At the r²SCAN-D4//ωB97X-D3(BJ) level, the gas-phase dissociative ionization e⁻ + GeMe2(NH2) → GeMe(NH2) + CH3⁺ + 2 e⁻ (remark: not checked against measurements) shows a thermochemical reaction threshold ΔE(0 K) of 11.62 eV.
According to scalar-relativistic Hartree-Fock, the Ne + Rb system (two neutral atoms in free space) (state: lowest found, energy reference: free atoms) (remark: not checked against measurements) has a potential energy of interaction with the atoms 1.1 Å apart of 47.58 eV, a potential energy of interaction with the atoms 1.2 Å apart of 33.97 eV, a potential energy of interaction with the atoms 1.3 Å apart of 24.47 eV, a potential energy of interaction with the atoms 1.4 Å apart of 17.53 eV, a potential energy of interaction with the atoms 1.5 Å apart of 12.43 eV and a potential energy of interaction with the atoms 1.6 Å apart of 8.720 eV.
At the LAK ΔSCF on r²SCAN geometries level, an O atom (neighbours Zn at 1.91 Å (which has 3 O), Zn at 1.92 Å (4 O), Zn at 2.05 Å (4 O), In at 2.13 Å (6 O); 2.56 Å from the defect) at an O vacancy holding one H (charge +1; as H on metal; the missing O was bonded to 2 In and 2 Zn; nearest metals Zn at 1.9 Å, In at 2.1 Å, In at 2.3 Å, Zn at 2.9 Å and Zn at 3.5 Å) in amorphous oxide of In and Zn in the atomic ratio 1:2 (remark: not checked against measurements; a learned potential made the glass; without the cell's charged background, about 0.2 eV higher per unit of positive charge) shows an O 1s XPS binding energy shift vs. the mean over O atoms in the defect-free film of 0.31 eV.
At the GGA-PBEsol level, aluminum atoms randomly occupying hafnium lattice sites in HfN [Fm-3m] (24% of Hf sites, equivalent to 12.0 per 100 total lattice sites) shows a ρ of 12.1 g/cm³ and a volume change relative to the perfect crystal with the same number of lattice sites (uncertainty at least 0.5 percentage points) of -5.2 %.
According to r²SCAN+rVV10//rev-vdW-DF2, cyclo[CCH2CH2CHCCHCH2CH] adsorbed on Ir(111) (remark: the same calculation in rev-vdW-DF2 missed its lab check) has a formation energy (reference species: CH4(g), H2(g)) of 7.07 eV.
According to r²SCAN, a Zn atom (bonded to 4 O; 2.98 Å from the defect) at interstitial H (charge +1; as a hydroxyl; nearest metals Zn at 2.5 Å, Zn at 2.5 Å, Zn at 2.6 Å, Zn at 2.7 Å and Zn at 2.8 Å) in amorphous oxide of In and Zn in the atomic ratio 1:5 (remark: not checked against measurements; a learned potential made the glass; includes a lasting rearrangement of the glass; without the cell's charged background, about 0.2 eV higher per unit of positive charge; with the core hole its sign may differ) has an initial-state chemical shift of the Zn 1s binding energy from its mean in the defect-free film of -0.24 eV and a Zn 1s binding energy shift without final-state effects, relative to the same atom in the absence of the defect of 0.03 eV.
According to r²SCAN with HSE06 band edges, gadolinium at a substitutional site in C [Fd-3m] (at the chemical-potential limit giving the lowest formation energy, Δμ(Gd) = -1.3 eV, Δμ(C) = 0.12 eV (elemental references)) (remark: not converged with the cell's size; the defect may not keep this charge in a larger cell; an unsure finite-size correction; the guest's 4f shell is frozen; not checked against measurements) has an E_f(q = +3, EF = E_VBM) of 17.82 eV.
At the a collision-limit estimate on ωB97M(2)//PBE0-D3(BJ) level, the gas-phase reaction Se(NEtMe)2 → Se(NEtMe) + NEtMe (remark: not checked against measurements) shows a log10 k∞ (s⁻¹), upper bound, 200 °C of 0.4, a log10 k∞ (s⁻¹), upper bound, 300 °C of 3.9 and a log10 k∞ (s⁻¹), upper bound, 400 °C of 6.3.